ordered BaMg0.5Cd1.5Ge2 (space group C222, no. 21), +1% biaxial strain parallel to (001)
functional: HSE06
remark: doubtful
DOS within ~0.2 eV of EF: 0.254 states/eV per atom

Na3Ba3P2Sb (space group P-62m, no. 189)
functional: mBEEF
remark: doubtful: the cell isn't fully relaxed
E_form: -0.96 eV/atom

NbNiCu2 (space group P4mm, no. 99)
functional: r²SCAN
density: 9.034 g cm⁻³
mean nearest-neighbor separation: 2.501 Å
unit-cell parameter a: 2.753 Å
unit-cell parameter c: 6.761 Å
⟨d⟩ from the Nb site to its 12 NNs: 2.723 Å

In6NP5 (space group Pmm2, no. 25)
functional: GFN1-xTB (tight binding)
Debye temperature derived from elastic moduli: 265.0 K

HfTiPd (space group P4/nmm), on the lattice of HfTiCu
functional: r²SCAN
minimum optical phonon frequency ω_min at the Γ point (imaginary modes negative): 78.79 cm⁻¹

Ba2Ti3O8 (space group C2/m)
functional: r²SCAN
direction-averaged hole mass mh (harmonic mean): 1.958 m_0
highest zone-center phonon frequency of the computed cell: 692.2 cm⁻¹

TiBiS2 (space group P-6m2, no. 187), +5.4% shear deformation between [11-20] and [0001]
functional: PET-OMat-S (machine-learned potential)
E(ε) − E(0): 2.652 meV atom⁻¹
shear stress σs: 0.714 GPa

Al4NP2Bi (space group Pmm2)
functional: HSE06
E_form: -0.39 eV/atom